Task: estimate the DFT-r2SCAN result for RuTaS4 (space group P21/c).
Answer: smallest first-neighbour distance of tantalum 2.436 Å and first-shell Ta bond distance (max.) 2.490 Å

Q: What does r2SCAN+D3(BJ) give for TaHfSi2O8 (space group C2/m)?
A: The smallest first-neighbour distance of tantalum is 1.954 Å and the first-shell Ta bond distance (max.) is 2.062 Å.

Task: estimate the DFT-PBE result for ordered Ta0.5Nb0.5N (space group Pm).
Answer: smallest first-neighbour distance of tantalum 2.219 Å and first-shell Ta bond distance (max.) 2.241 Å

Q: What does DFT-PBE give for Pt4MoTaSi6 (space group Pm)?
A: The smallest first-neighbour distance of tantalum is 2.583 Å and the first-shell Ta bond distance (max.) is 2.971 Å.

Q: What does DFT-r2SCAN give for TaNb3As2P2 (space group Cm)?
A: The smallest first-neighbour distance of tantalum is 2.527 Å and the first-shell Ta bond distance (max.) is 2.605 Å.

Task: estimate the DFT-PBEsol result for scandium tantalate (space group P21).
Answer: smallest first-neighbour distance of tantalum 1.952 Å and first-shell Ta bond distance (max.) 2.146 Å

Q: What does DFT-PBEsol give for NbTaN (space group Cm)?
A: The smallest first-neighbour distance of tantalum is 2.131 Å and the first-shell Ta bond distance (max.) is 2.147 Å.

Q: What does DFT-PBE give for ordered K3Ta0.5Nb0.5O8 (space group C2)?
A: The smallest first-neighbour distance of tantalum is 2.024 Å and the first-shell Ta bond distance (max.) is 2.075 Å.

Q: What does DFT-r2SCAN give for ordered Ta0.75Nb0.25C (space group C2/m)?
A: The smallest first-neighbour distance of tantalum is 2.225 Å and the first-shell Ta bond distance (max.) is 2.235 Å.

Task: estimate the DFT-r2SCAN result for VTaNb4C2N4 (space group Cm).
Answer: smallest first-neighbour distance of tantalum 2.202 Å and first-shell Ta bond distance (max.) 2.222 Å

Task: estimate the PBE+D3(BJ) result for NbTaPdS6 (space group Cm).
Answer: smallest first-neighbour distance of tantalum 2.472 Å and first-shell Ta bond distance (max.) 2.589 Å

Task: estimate the DFT-PBE result for ordered Ta0.25Nb0.75N (space group Pm) (+1% [010] uniaxial strain) (remark: doubtful: the cell may not be fully relaxed).
Answer: smallest first-neighbour distance of tantalum 2.099 Å and first-shell Ta bond distance (max.) 2.130 Å

Q: What does DFT-PBEsol give for ordered Ta0.5Nb0.5Co2 (space group P-6m2) (+2.4% biaxial (0001) strain at constant perpendicular cell length) (remark: doubtful)?
A: The smallest first-neighbour distance of tantalum is 2.748 Å.

Task: estimate the DFT-r2SCAN result for lanthanum tantalate (space group P2/c).
Answer: smallest first-neighbour distance of tantalum 1.868 Å and first-shell Ta bond distance (max.) 2.216 Å

Q: What does DFT-PBEsol give for cobalt tantalate (space group C2/m)?
A: The smallest first-neighbour distance of tantalum is 1.823 Å and the first-shell Ta bond distance (max.) is 2.288 Å.

Q: What does DFT-r2SCAN give for ordered Ta0.25Nb0.75C (space group C2/m)?
A: The smallest first-neighbour distance of tantalum is 2.225 Å and the first-shell Ta bond distance (max.) is 2.226 Å.

Q: What does DFT-PBE give for NbTa2N3 (space group Cm)?
A: The smallest first-neighbour distance of tantalum is 2.227 Å and the first-shell Ta bond distance (max.) is 2.240 Å.

Task: estimate the DFT-PBEsol result for Ta2ScLaO8 (space group Cm).
Answer: smallest first-neighbour distance of tantalum 1.829 Å and first-shell Ta bond distance (max.) 2.156 Å

Task: estimate the DFT-r2SCAN result for AlTaO4 (space group C2/m).
Answer: smallest first-neighbour distance of tantalum 1.811 Å and first-shell Ta bond distance (max.) 2.276 Å

Q: What does r2SCAN+D3(BJ) give for PtTaS4 (space group P2/m)?
A: The smallest first-neighbour distance of tantalum is 2.431 Å and the first-shell Ta bond distance (max.) is 2.477 Å.

Q: What does PBE+D3(BJ) give for PdTa2S2Se4 (space group C2/m)?
A: The smallest first-neighbour distance of tantalum is 2.477 Å and the first-shell Ta bond distance (max.) is 2.734 Å.

Task: estimate the DFT-r2SCAN result for W3Ta5 (space group P2/m).
Answer: smallest first-neighbour distance of tantalum 2.749 Å and first-shell Ta bond distance (max.) 3.326 Å

Q: What does DFT-PBE give for Ta2YLaO8 (space group P2)?
A: The smallest first-neighbour distance of tantalum is 1.884 Å and the first-shell Ta bond distance (max.) is 2.235 Å.

Task: estimate the DFT-r2SCAN result for Ta2LuYO8 (space group C2).
Answer: smallest first-neighbour distance of tantalum 1.866 Å and first-shell Ta bond distance (max.) 1.949 Å

Q: What does DFT-PBEsol give for ordered Ta0.5Nb0.5NiAl2 (space group Cm)?
A: The smallest first-neighbour distance of tantalum is 2.670 Å and the first-shell Ta bond distance (max.) is 2.818 Å.

Task: estimate the PBE+D3(BJ) result for ordered TaMoS2.5Se1.5 (space group Pm).
Answer: smallest first-neighbour distance of tantalum 2.430 Å and first-shell Ta bond distance (max.) 2.587 Å

Task: estimate the DFT-PBEsol result for ordered Ta0.6Nb0.4C (space group C2/m).
Answer: smallest first-neighbour distance of tantalum 2.209 Å and first-shell Ta bond distance (max.) 2.225 Å